Simulation summary

With PET-OMat-S (machine-learned potential), we obtain for Ca3PbSe4 in #47 a formation enthalpy of -1.65 eV per atom.
With HSE06, we obtain for AsGaIn2N2 in #156 (remark: doubtful: it includes the strain energy of another functional's geometry) a formation enthalpy of 0.00 eV per atom.